formula & case & theory & remark & isotropic hyperfine parameter a for ⁴⁷Ti [MHz] & ⁴⁷Ti anisotropic hyperfine coupling b (A∥ = a + 2b) [MHz] \\
\hline
anatase titania & cobalt replacing titanium, charge -2, spin 3/2, about C2 symmetry, nucleus: Ti with 6 O at 1.83 to 2.00 Å, 3.76 Å from the atom with the most spin, mean of 2 alike & r2SCAN on HSE06 geometries & hardly checked against measurements for such a metal; in a test radical the isotropic part was over 25% off the all-electron value & -0.53 & -0.17 \\